Calculated properties

Q: What does hybrid DFT (HSE06) give for a-Y2O3/a-SiO2 interface with a nearby oxygen vacancy (at a depth of 2.7 Å in amorphous Y2O3 from interface 1, 4-fold coordinated by Y) (remark: one site in one model; a metastable level; the glass itself may hold the carrier; the defect moves or rebonds away from this site; a nearby site is lower; a lower state of another sort isn't counted; a lower structure may be missing; this method missed its lab check)?
A: The thermodynamic charge-state transition energy (+2/+1) measured from the valence band top of amorphous Y2O3 is 4.37 eV, the E_CBM(a-Y2O3) − ε(+2/+1) is 0.78 eV, the thermodynamic charge-state transition energy (+2/+1) measured from the valence band top of amorphous SiO2 is 5.89 eV and the E_CBM(a-SiO2) − ε(+2/+1) is 1.58 eV.